{"formula": "tetragonal calcium titanium trioxide", "sg": "I4/mcm", "case": "-1.2% biaxial strain in the (001) plane", "xc": "GGA-PBE", "calculated bandgap energy [eV]": 2.29, "measured": "unstrained CaTiO3 (Pnma): band gap 3.4 eV (ceramic, approximate)"}
{"formula": "BaAgAs", "sg": "P63/mmc", "xc": "PBE+D3(BJ)", "Voigt–Reuss–Hill shear modulus [GPa]": 32.92, "modulus of elasticity (Hill average) [GPa]": 80.78, "elastic stiffness constant C11 [GPa]": 110.7, "elastic stiffness constant C12 [GPa]": 33.93, "elastic stiffness constant C13 [GPa]": 25.55, "elastic stiffness constant C33 [GPa]": 67.19}
{"formula": "Al3N2P", "sg": "P3m1", "xc": "SevenNet-l3i5 (machine-learned potential)", "formation energy per atom [eV/atom]": -0.88}
{"formula": "Mn2Sb2Te5", "sg": "P-3m1", "xc": "PBE+D3(BJ)", "formation energy per atom [eV/atom]": -0.13}
{"formula": "rock salt barium monotelluride", "sg": "Fm-3m", "case": "-4.5% uniaxial strain along [111]", "xc": "PBE+D3(BJ)", "E_strain [meV per atom]": 7.319, "longitudinal stress in uniaxial tension (+) or compression (−) [GPa]": -1.129}
{"formula": "Hf3NbSe8", "sg": "Pm-3m", "case": "at 4.5 GPa", "xc": "GGA-PBEsol", "unit-cell parameter a [angstrom]": 6.341, "ρ_calc [g/cc]": 8.209, "average distance from each atom to its closest neighbor [angstrom]": 2.725}
{"formula": "alpha-pentatantalum trisilicide", "sg": "I4/mcm", "xc": "optB88-vdW", "calculated bandgap energy [eV]": 0.00, "measured": "band gap 0 eV (metallic, no gap)"}
{"formula": "TlSe", "sg": "I4/mcm", "xc": "PW91", "remark": "doubtful: it includes the strain energy of another functional's geometry", "formation energy per atom [eV/atom]": -0.24, "measured": "TlSe (α, I4/mcm): formation enthalpy -61 kJ/mol (298.15 K, electrochemical cell)"}
{"formula": "InAlSe3", "sg": "R-3", "xc": "PET-OMAD-S (machine-learned potential)", "formation energy per atom [eV/atom]": -0.63}
{"formula": "Li2NiMn3O8", "sg": "R-3m", "case": "+1% biaxial strain in the (0001) plane", "xc": "r²SCAN", "remark": "not the ground state", "net magnetic moment μ [Bohr magnetons per atom]": 0.79, "measured": "unstrained LiNi0.5Mn1.5O4 (alloy, spinel): saturation moment per atom 0.469 μB (4.2 K)"}
{"formula": "LuNi5", "sg": "P6/mmm", "case": "+3.38% shear strain between [0001] and [11-20]", "xc": "GGA-PBE", "DOS within ~0.2 eV of EF [states/eV per atom]": 1.023, "degree of spin polarisation around EF [%]": -32.87, "largest atomic spin magnetic moment [μB]": 0.371, "E_strain [meV per atom]": 3.384, "tangential stress [GPa]": 2.392}
{"formula": "Ge4SSe3", "sg": "P4/mmm", "xc": "PET-OMAD-S (machine-learned potential)", "B0 [GPa]": 64}